PBEsol run on Li4Se3S (P3m1) finished: cell volume per atom = 18.0 Å3/atom
GW (G0W0@r²SCAN) run on HgAg2GeS3Te (Cm), +3% (001) biaxial strain (remark: doubtful) finished: calculated direct band gap = 0.652 eV
HISS run on Nb3C2 (R3m), constrained to the Zr3C2 lattice finished: calculated bandgap energy = 0.00 eV
r²SCAN run on Ca2BaCs2Se4 (C2/m) finished: ρ = 3.730 g cm⁻³, mean nearest-neighbor separation = 3.071 Å, a-axis length = 18.00 Å, b = 4.855 Å, unit cell dimension c = 8.592 Å, conventional-cell β = 108.6 deg
HSE06 run on LuPd2Au (C2/m) finished: cell volume per atom = 17.3 Å3/atom
HSE12s run on Zr2Nb2CoIrSi4 (C222) (remark: doubtful) finished: cell volume per atom = 16.4 Å3/atom
PBEsol run on Zn6ZrMg (P4/mmm) finished: cell volume per atom = 15.8 Å3/atom
LDA run on Tl2NaKI4 (P2/m), uniaxial [100] strain of +3% finished: cell volume per atom = 38.0 Å3/atom
HSE06 run on AgPd3 (Pm-3m) (remark: doubtful) finished: mean carrier speed at the Fermi energy = 3.972 10⁵ m/s
r²SCAN run on PtSe (R3m), +3% biaxial strain in the (0001) plane finished: cell volume per atom = 19.8 Å3/atom
BEEF-vdW run on BeRb2Cs2P2 (R-3m) finished: elastic tensor component C33 = 28.54 GPa, elastic tensor component C44 = 3.65 GPa, Hill-averaged Poisson ratio = 0.319, v_L (polycrystal) = 2.677 km s⁻¹, v_t (polycrystal) = 1.381 km s⁻¹, elastic-constant Debye temperature T_D = 134.2 K
SevenNet-l3i5 (machine-learned potential) run on Al2PtNi (P4/mmm), uniaxial [001] strain of +1.6% (remark: doubtful: it relaxed to a cell whose proportions differ from the given one's by over 8%; without LO-TO splitting) finished: highest optical phonon frequency at Γ = 341 cm^-1
PBEsol run on AuCuSb2Se4 (I-4) finished: cell volume per atom = 27.8 Å3/atom
r²SCAN run on AgSbF6 (R-3), at 3 gigapascals finished: static k value = 5.0
SevenNet-0 (machine-learned potential) run on rutile HfO2 (P4_2/mnm) finished: highest Gamma-point phonon wavenumber of the calculated cell = 736.3 cm^-1
LDA run on PbGa2MgN4 (I-42m) finished: electron band mass = 0.09 m_e
PBEsol+D3(BJ) run on GaAlCdSe3Te (P1) finished: calculated bandgap energy = 1.53 eV
PBEsol run on Al2GaNAs2 (Imm2) (remark: without LO-TO splitting) finished: highest optical phonon frequency at Γ = 698 cm^-1
r²SCAN+D3(BJ)-ATM run on YScCu2Ga2 (P-3m1) finished: cell volume per atom = 17.5 Å3/atom
HSE06 run on Ni2Ti (Fd-3m), +1.6% [001] uniaxial strain, lateral dimensions fixed finished: calculated bandgap energy = 0.00 eV
SevenNet-l3i5 (machine-learned potential) run on Ir7Fe (Fm-3m), at 10 gigapascals (remark: not the ground state) finished: lowest optical phonon frequency at Γ (imaginary shown as negative) = 66.45 cm^-1
r²SCAN run on In5Hf (Cmmm) finished: calculated bandgap energy = 0.00 eV
r²SCAN run on B4PAsSb2 (Pmm2), at 6 GPa (remark: without LO-TO splitting) finished: highest optical phonon frequency at Γ = 738 cm^-1
Stillinger-Weber (force field) run on Zn5S2SeTe2 (R3m) finished: bulk modulus B_0 = 95 GPa